First-principles data

1. 5-layer stack of MoS2 in AbA BcB CaC AcA BaB stacking, stacking notation starts at the bottom, capitals mark anions: rev-vdW-DF2 with spin-orbit coupling (remark: not checked against measurements) mean electrostatic potential at the atomic positions in layer 2 referenced to that in layer 1 (bottom layer counted first) -52.8 mV, mean electrostatic potential at the atomic positions in layer 3 referenced to that in layer 2 (bottom layer counted first) -63.0 mV, mean electrostatic potential at the atomic positions in layer 4 referenced to that in layer 3 (bottom layer counted first) -0.1 mV, mean electrostatic potential at the atomic positions in layer 5 referenced to that in layer 4 (bottom layer counted first) 52.9 mV
2. dimerized Ge(100)-(2×1) slab with one Ge–OH and one Ge–H bond per dimer (all Ge–OH on the same side of the row), band of the symmetric C-H stretch of CH3 bonded to Si (3 modes per cell) at the reacting site after the step O-H* + SiMe3(NMe2) → O-SiMe3* + HNMe2, 1.3 nm² per periodic cell: rev-vdW-DF2 (remark: not checked against measurements; the product may have lower forms) infrared intensity per cell for polarization perpendicular to the surface 2.3 km/mol